DFT results

compound & symmetry & system & method & remark & result \\
\hline
perovskite lanthanum indium oxide & - & Br$_{\mathrm{i}}$ center & DFT (r2SCAN) & with one O atom pushed out of its site, with the framework broken & binding energy of one added Br atom -4.72 eV \\
MgCdO$_{2}$ & R$\bar{3}$m & Br$_{\mathrm{i}}$ center & DFT (r2SCAN) & with one O atom pushed out of its site, with the framework broken & binding energy of one added Br atom -6.77 eV \\
BaPtSi2 & Pmmn & interstitial Br & DFT (r2SCAN) & - & binding energy of one added Br atom -0.90 eV; volume that one added Br atom takes up 34.1 Å³; change of the cell's net moment with one Br atom added 0.00 μB \\
Hf$_{3}$ZrN$_{4}$ & P6$_{3}$/mmc & Br$_{\mathrm{i}}$ center & DFT (r2SCAN) & with one N atom pushed out of its site, with the framework broken & binding energy of one added Br atom -8.74 eV \\